First-principles data

At the r2SCAN meta-GGA level, BiRuO4(110) (C2/c, #15) (O-terminated, with Ru beneath, from the bulk band edges) shows a VBM depth below vacuum of 5.82 eV. According to HSE06 hybrid DFT, orthorhombic YF3(001) (terminated by 2 F, with F beneath, from the bulk band edges) has a VBM depth below vacuum of 10.09 eV.